DFT results

RPBE//rev-vdW-DF2 predicts that the bond scission of adsorbed IrO$_{3}$ that gives IrO$_{2}$* and O* on iridium (100) (remark: this method puts whole depositions too far uphill) has a reaction energy (each species adsorbed separately) of -1.07 eV.

RPBE//rev-vdW-DF2 predicts that the decomposition of chemisorbed or physisorbed RuO$_{2}$ to surface-bound RuO and O on Al/Ru-terminated RuAl(110) (remark: this method puts whole depositions too far uphill) has a reaction energy (each species adsorbed separately) of -0.54 eV.

RPBE//rev-vdW-DF2 predicts that the reaction AlH2I* → AlH2* + I* on Al-terminated D023-ZrAl3(110) (remark: this method puts whole depositions too far uphill) has a reaction energy (each species adsorbed separately) of 0.06 eV.

RPBE//rev-vdW-DF2 gives CHCHCHCHCHCO* → CHCHCHCHCH* + CO* on Rh(100) (remark: not checked against measurements) a reaction energy (each species adsorbed separately) of -0.70 eV.

optB88-vdW//rev-vdW-DF2 predicts that the fragmentation of adsorbed CH$_{3}$NH into CH$_{3}$ and NH adspecies on Al-terminated Ni$_{2}$Al$_{3}$(10$\bar{1}$1) (remark: not checked against measurements) has a reaction energy (each species adsorbed separately) of -0.82 eV.

rev-vdW-DF2 predicts that the reaction Al(iPr-amd)Cl* → AlCl* + iPr-amd* on Al/Cu-terminated η2-CuAl(001) (axes b < c < a) (iPr-amd: N,N'-diisopropylacetamidinate) (remark: this method puts whole depositions too far uphill) has a reaction energy (each species adsorbed separately) of 0.40 eV.

optB88-vdW//rev-vdW-DF2 gives the decomposition of surface-bound HCHO to surface-bound HCO and H on Ru(0001) with 2.9 coadsorbed PF$_{3}$ per nm² (in-plane cell area 1.02 nm²) (remark: not checked against measurements) a reaction energy (each species adsorbed separately) of -0.26 eV.

r2SCAN+rVV10 gives the reaction SnH3* + H* → SnH2* + H2(g) (elimination from an adsorbed fragment; the group's H leaves with the other site's H) at the two atoms of one dimer (Ge-SnH3 and Ge-H) on hydrogen-passivated (2×1) reconstruction of the germanium (001) surface, outside the reaction site (A = 2.56 nm² per surface cell) (remark: not checked against measurements; the path's product lies well above the lowest) a reaction energy (to the separated products) of 1.61 eV, a reaction energy (to the adsorbed products, before desorption) of 1.55 eV and a desorption energy of the gaseous product of 0.06 eV.